formula	system	theory	remark	result
bare TiN(100) surface	reaction MoO2Cl2 → MoO2Cl* + Cl* at a full inhibitor layer of butylphosphonic acid (bound by BuPO3H2 → PC4H10O3* + ½ H2; 5.6 per nm²), 1.78 nm² cell, gas at 10 Pa	transition-state theory on optB88-vdW//r2SCAN+rVV10	not checked against measurements; from a constrained structure, not a true saddle; its electronic state is in doubt; the final products' energy is unknown; with estimated vibrations	log10 of the net rate per site in s⁻¹ at 250 °C, ignoring competing reactions -59.0; log10 of the net rate per site in s⁻¹ at 400 °C, ignoring competing reactions -46.3; log10 of the net rate per site in s⁻¹ at 550 °C, ignoring competing reactions -38.2
hydrogenated amorphous silicon carbonitride (SiCN:H) with 39% H (modelled as Si36N22C28H54)	reaction Si-N + H2S → Si-SH + H-N of one molecule with one Si-N bond, at one 1.71 Å bond picked for a low transition state, with the attacked Si bonded to 4 N, and the leaving N to 1 H and 2 Si at angles of 112° and 127° to the bond	r2SCAN+rVV10	this method missed its lab check on reaction energies; the glass is a bond-switching model; the attacked bond doesn't fully break; the product is barely a minimum	reaction energy relative to the gas-phase molecule and the pristine glass (negative = exothermic) 0.13 eV
Cl-terminated Si0.5Ge0.5(100)-(2×1) (one Cl per dimer atom) after adsorption of 6.5 O atoms/nm²	removal of one surface atom as GeCl(g), 1.23 nm² cell	RPBE//r2SCAN+rVV10	not checked against measurements; a rebuilt layer, which a real surface needn't reach; an upper bound; one random arrangement of the alloy	lowest removal energy found among the sites, with any ligands supplied by the surface 1.40 eV
gas-phase reaction GaH3 → GaH2 + H	-	a collision-limit estimate on ωB97M-V//PBE0-D3(BJ)	not checked against measurements	log10 of the upper limit to the high-pressure-limit rate constant (s⁻¹) at 200 °C -20.2; log10 of the upper limit to the high-pressure-limit rate constant (s⁻¹) at 300 °C -13.7; log10 of the upper limit to the high-pressure-limit rate constant (s⁻¹) at 400 °C -9.1
reaction of the F⁻ anion with AlF2(H2O)–OAl(OH)2(H2O) (model compound for Al2O3) that cleaves the Al–O linkage in water	3 further explicit waters, etchant at 1 mol/L, a path on which the metal first binds the new group	ωB97M-V/SMD//B3LYP-D4	this method missed its lab check; the metal has fewer neighbors than in many solids, so may react far more easily than its film; the metal may hold too few waters; ωB97M-V's barriers on metals are below measured ones; forms with a further bridge, which can be much lower, were left out	gas-phase electronic component of the free-energy barrier at 25 °C -23.1 kJ mol⁻¹; continuum solvation contribution to the Gibbs energy of activation at 25 °C 59.7 kJ mol⁻¹; ΔZPVE term in ΔG‡ (25 °C) -1.0 kJ mol⁻¹; ΔH_therm contribution to ΔG‡(25 °C) -3.2 kJ mol⁻¹; −TΔS contribution to ΔG‡ at 25 °C 6.1 kJ mol⁻¹
Si dangling bond (backed by two Ge and one O) with Sb in place of the Si near the interface of HfO2/SiO2 on Si0.75Ge0.25(001) strained to Si	0.4 Å into the Si0.75Ge0.25 from interface 4, the lower (001) face of Si0.75Ge0.25 against SiO2	hybrid DFT (HSE06)	one site in one model; not checked against measurements	passivation reaction energy (negative if exothermic) exchanging atoms with rhombohedral Sb and Si (Fermi level at mid-gap of Si0.75Ge0.25) -0.06 eV
the reaction Ir(MeCp)(chd)* + O* → Ir(MeCp)* + cyclo[CH(O)CHCH2CH2CHCH]* on Ir(111)	chd: 1,3-cyclohexadiene	RPBE//rev-vdW-DF2	this method puts whole depositions too far uphill	energy change of the surface reaction, each species adsorbed on its own -1.89 eV
Zn(C2H5)2F* → Zn(C2H5)F* + C2H5* on Mo(110)	-	harmonic transition-state theory on rev-vdW-DF2	this method missed its lab check on barriers; only an estimate, as no saddle converged	log10(k_rev/s⁻¹) at 300 °C, per site at unit coverages 6.7
amorphous In-Ga-Zn oxide (In:Ga:Zn = 1:3:2)	O atom (neighbours Ga at 1.88 Å (which has 4 O), Ga at 1.98 Å (4 O), Zn at 2.03 Å (4 O); 2.73 Å from the defect) at interstitial H (charge -1; as H on metal; nearest metals Ga at 1.6 Å, Zn at 2.0 Å, Ga at 2.6 Å, Ga at 2.9 Å and Ga at 3.0 Å)	HSE06 ΔSCF on r2SCAN geometries	not checked against measurements; a learned potential made the glass; usually not the lowest form at this charge; without the cell's charged background, about 0.2 eV higher per unit of positive charge	O 1s binding energy relative to the average for oxygen in the defect-free film -0.07 eV
CoSi2(111) (bare, Si-Co-Si termination)	Br atom (bonded to Si and Co of the surface) of reacted HBr (split into Br (on Co and Si) and H (on Co)), coverage 0.91 per nm²	r2SCAN on r2SCAN+rVV10 geometries	other products may be lower	ground-state Bader charge of Br -0.53 e; final-state partial charge on Br from Bader analysis, including the charge of the core hole -0.02 e; change in adsorbate Bader electron population from the ground state to the core-hole state (overestimates electron transfer) 0.49
Pt(100) surface	-	RPBE	-	WF 5.5 eV
bare Cu(111)	reaction Ta(NMe2)5 → C10H29N5Ta* + H* (by C-H scission; Ta(NMe2)5 = pentakis(dimethylamido)tantalum) at a full inhibitor layer of acetylacetone (enol) (bound by Hacac → C5H7O2* + ½ H2; 2.7 per nm²), less one molecule per cell,, 1.48 nm² cell	rev-vdW-DF2//r2SCAN+rVV10	not checked against measurements; a product has no bond to the surface, and might desorb; the inhibitors move aside, over an unknown barrier	reaction energy to the adsorbed products, relative to the separated reactants -0.38 eV
isolated Li adatom on free-standing graphene containing a Stone-Wales defect	-	RPBE on r2SCAN+rVV10 geometries	the same calculation in r2SCAN+rVV10 missed its lab check	E_b at the lowest-energy site, relative to the free atom (positive = bound) 1.44 eV; penetration transition-state energy vs. free atom 1.81 eV; energy at the global minimum site vs. adatom on the pristine sheet -0.41 eV; energy relative to an adatom on the pristine sheet at the transition state for passing through 2.84 eV
cyclo[CH2CH2CH2CH2CH] adsorbed on Si-terminated C49-TiSi2(021) (axes a < c < b)	-	optB88-vdW//rev-vdW-DF2	the same calculation in rev-vdW-DF2 missed its lab check	formation energy (reference species: CH4(g), H2(g)) 2.98 eV
C-for-Cl substitution in a freestanding monolayer of BiOCl	-	r2SCAN+rVV10	the same atoms are lower as another defect; one charge is never the lowest in HSE06 (negative U); such values missed their lab check	(+/2+) charge transition level above the VBM 2.44 eV; (+/2+) charge transition level below the CBM 0.75 eV; absolute (+2/+1) transition level (vacuum level = 0) -5.27 eV; (0/+) charge transition level above the VBM 3.01 eV; (0/+) charge transition level below the CBM 0.18 eV; absolute (+1/0) transition level (vacuum level = 0) -4.70 eV
isolated Cu adatom on a pseudomorphic Ir monolayer on Ru(0001)	-	RPBE	not checked against measurements; the added element's arrangement is assumed	lowest hopping diffusion barrier 0.111 eV
gas-phase reaction Ti(OMe)3(OiPr) → Ti(OMe)3 + OiPr	-	a collision-limit estimate on r2SCAN-D4//PBE0-D3(BJ)	not checked against measurements	log10 of the upper limit to the high-pressure-limit rate constant (s⁻¹) at 200 °C -23.5; log10 of the upper limit to the high-pressure-limit rate constant (s⁻¹) at 300 °C -15.7; log10 of the upper limit to the high-pressure-limit rate constant (s⁻¹) at 400 °C -10.2
first transition state in the aqueous cleavage of the Si-O bond of Si(CH3)(OH)2-OSiH3 (a cluster model of a low-k organosilicate) by F⁻	3 further explicit waters, etchant at 1 mol/L, associative path; at this point: Si-F forms	B3LYP-D4/C-PCM	-	length of the Si–O bond to the leaving group 1.706 angstrom; imag. freq. (abs. value) 148 cm^-1; length of the partially formed Si-F bond 2.289 angstrom; angle of the bond being formed to the leaving-group bond 172 degrees
formation of SiF3 and H2 from SiHF3 and a free H atom via gas-phase abstraction	-	CCSD(T)//ωB97X-D3(BJ)	-	ΔH_rxn at 298 K -11.5 kJ mol⁻¹
bare RuAl(110) surface	surface Ru atom (bonded to 6 Al and 4 Ru, and to C and Pt of the adsorbate; 0.2 Å above the adsorbate-free surface's top heavy atom) beside reacted Pt(MeCp)Me3 (split into C8H12Pt (on Al and Ru), CH3 (on Al and Ru) and H (on Ru)), coverage 1.00 per nm²	RPBE ΔSCF on r2SCAN+rVV10 geometries	its lab check passed, but had no case like this; other products may be lower	ruthenium 3d5/2 core-electron binding energy shift (ΔCEBE) from the same level in the substrate 0.30 eV
a free-standing (011) film of 5 cation layers cut from polar orthorhombic (Pmn21) HfO2	indexed on a 3.4 × 5.1 × 3.8 Å cell, bare, faces named by its polarization as cut	r2SCAN+rVV10	not checked against measurements; the film left that phase as it relaxed, and what it became depends on the search	average bond length of 2-fold coordinated O at the negative polar surface 1.98 angstrom; Bader charge averaged over O atoms bound to 2 cations on the face with negative polarization charge -1.22 e; average bond length of 3-fold coordinated O at the negative polar surface 2.13 angstrom; Bader charge averaged over O atoms bound to 3 cations on the face with negative polarization charge -1.33 e; average bond length of 4-fold coordinated O at the negative polar surface 2.19 angstrom; Bader charge averaged over O atoms bound to 4 cations on the face with negative polarization charge -1.35 e
Cl_O defect in a-In-Ga-O (In/Ga = 3/1)	mean over sites	HSE06 (relaxed in HSE06)	a learned potential made the glass; not checked against measurements; some sites trap no further electrons; some of its traps are shallow in r2SCAN, and may ionise in a larger cell	(-/+) charge transition level below the CBM -0.78 eV
amorphous SiO2 with 4.1 OH/nm²	reaction O-[C5H13O2Si]* + Hf(NEtMe)4 → O-Hf(NEtMe)3* + [C5H13O2Si]NEtMe (Hf(NEtMe)4 = tetrakis(ethylmethylamido)hafnium) at a full inhibitor layer of trimethoxy(propyl)silane (bound by Si(nPr)(OMe)3 + H* → SiC5H13O2* + CH4O; 2.8 per nm²), less one molecule per cell,, 1.45 nm² cell	r2SCAN+rVV10	one patch of a glass that a learned potential made; the slab has a lower form	reacting Si···N separation at the transition state 1.82 angstrom; reacting Hf···O separation at the transition state 2.52 angstrom; reacting Si···O separation at the transition state 2.30 angstrom; reacting Hf···N separation at the transition state 2.36 angstrom
the gas-phase dissociation Rh(OMe)2⁺ (rearranged) → Rh(OMe)⁺ (rearranged) + OCH3	-	ωB97M-V//ωB97X-D3(BJ)	not checked against measurements	energy of dissociation at 0 K 2.92 eV